According to HSE, tilasite (MgCaAsO4F) (at a pressure of 12 GPa) has a theoretical smallest direct gap of 6.898 eV.

According to evGW0@r2SCAN, Cd2Si2P3Sb in C2 has a theoretical smallest direct gap of 1.446 eV.

According to GW (G0W0 from r2SCAN), Tl2FBr in R-3m, no. 166 has a theoretical smallest direct gap of 3.596 eV.

According to r²SCAN, PdCaTe in F-43m, no. 216 has a theoretical smallest direct gap of 0.430 eV.